Simulation summary

Formula	System	Method	Remark	Result
interstitial H in amorphous In-Ga-Zn oxide (In:Ga:Zn = 1:3:6)	154-atom sample no. 6	HSE06 (relaxed in HSE06) + transition-state theory with r2SCAN prefactors	a learned potential made the glass; the activation energy is too high, to judge by measurements	log10 D_eff [cm²/s] (T = 100 °C, E_F = CBM, trapping at q = -1) -14.1; log10 D_eff [cm²/s] (T = 200 °C, E_F = CBM, trapping at q = -1) -11.4; log10 D_eff [cm²/s] (T = 300 °C, E_F = CBM, trapping at q = -1) -9.7; log10 D_eff [cm²/s] (T = 400 °C, E_F = CBM, trapping at q = -1) -8.5
interstitial H in loosely packed, low-density amorphous InGaZnO4 (5.53 g/cm³)	168-atom supercell, sample 4	HSE06 + transition-state theory with r2SCAN prefactors	a learned potential made the glass; the activation energy is too high, to judge by measurements; corrected for the glass's own relaxation	log10 of the defect diffusion coefficient in cm²/s for charge state +1 at 100 °C -18.7; log10 of the defect diffusion coefficient in cm²/s for charge state +1 at 200 °C -15.1; log10 of the defect diffusion coefficient in cm²/s for charge state +1 at 300 °C -12.8; log10 of the defect diffusion coefficient in cm²/s for charge state +1 at 400 °C -11.2
interstitial H in amorphous In-Ga-Zn oxide (In:Ga:Zn = 1:3:2)	168-atom sample no. 4	HISS + transition-state theory with r2SCAN prefactors	a learned potential made the glass; the activation energy is too high, to judge by measurements; the highest saddle's energy is only estimated	log10 D_eff [cm²/s] (T = 100 °C, E_F = CBM, trapping at q = -1) -19.7; log10 D_eff [cm²/s] (T = 200 °C, E_F = CBM, trapping at q = -1) -15.9; log10 D_eff [cm²/s] (T = 300 °C, E_F = CBM, trapping at q = -1) -13.4; log10 D_eff [cm²/s] (T = 400 °C, E_F = CBM, trapping at q = -1) -11.6
an O vacancy in amorphous In-Zn oxide (In:Zn = 1:1)	162-atom sample no. 3	HISS + transition-state theory with r2SCAN prefactors	a learned potential made the glass; not checked against measurements; the highest saddle's energy is only estimated	log10 of the defect diffusion coefficient in cm²/s for charge state +2 at 100 °C -18.7; log10 of the defect diffusion coefficient in cm²/s for charge state +2 at 200 °C -15.1; log10 of the defect diffusion coefficient in cm²/s for charge state +2 at 300 °C -12.8; log10 of the defect diffusion coefficient in cm²/s for charge state +2 at 400 °C -11.3
H interstitial in 4:1:1 (In:Ga:Zn) amorphous In-Ga-Zn oxide	174-atom supercell, sample 7	HSE06 (relaxed in HSE06) + transition-state theory with r2SCAN prefactors	a learned potential made the glass; the activation energy is too high, to judge by measurements; corrected for the glass's own relaxation	log10 of the defect diffusion coefficient in cm²/s for charge state +1 at 100 °C -15.6; log10 of the defect diffusion coefficient in cm²/s for charge state +1 at 200 °C -12.6; log10 of the defect diffusion coefficient in cm²/s for charge state +1 at 300 °C -10.6; log10 of the defect diffusion coefficient in cm²/s for charge state +1 at 400 °C -9.2
vacant O site in amorphous In–Ga–Zn oxide (In:Ga:Zn = 1:4:1)	174-atom supercell, sample 2	HISS + transition-state theory with r2SCAN prefactors	a learned potential made the glass; not checked against measurements	log10 D_eff [cm²/s] (T = 100 °C, E_F = CBM, trapping at q = 0) -32.1; log10 D_eff [cm²/s] (T = 200 °C, E_F = CBM, trapping at q = 0) -25.5; log10 D_eff [cm²/s] (T = 300 °C, E_F = CBM, trapping at q = 0) -21.2; log10 D_eff [cm²/s] (T = 400 °C, E_F = CBM, trapping at q = 0) -18.1
interstitial H in amorphous In-Ga-Zn oxide (In:Ga:Zn = 4:2:3)	168-atom sample no. 2	HSE06 + transition-state theory with r2SCAN prefactors	a learned potential made the glass; the activation energy is too high, to judge by measurements	log10 of the defect diffusion coefficient in cm²/s for charge state +1 at 100 °C -20.9; log10 of the defect diffusion coefficient in cm²/s for charge state +1 at 200 °C -16.6; log10 of the defect diffusion coefficient in cm²/s for charge state +1 at 300 °C -13.9; log10 of the defect diffusion coefficient in cm²/s for charge state +1 at 400 °C -11.9
H interstitial in 3:1:1 (In:Ga:Zn) amorphous In-Ga-Zn oxide	168-atom supercell, sample 1	HSE06 + transition-state theory with r2SCAN prefactors	a learned potential made the glass; the activation energy is too high, to judge by measurements	log10 of the defect diffusion coefficient in cm²/s for charge state +1 at 100 °C -18.1; log10 of the defect diffusion coefficient in cm²/s for charge state +1 at 200 °C -14.6; log10 of the defect diffusion coefficient in cm²/s for charge state +1 at 300 °C -12.3; log10 of the defect diffusion coefficient in cm²/s for charge state +1 at 400 °C -10.7